First-principles data

gas-phase dissociative electron attachment e⁻ + GeHMe → GeH⁻ + CH3 / B2GP-PLYP-D3(BJ)//ωB97X-D3(BJ) (remark: not checked against measurements) / 0 K thermochemical threshold energy: 1.57 eV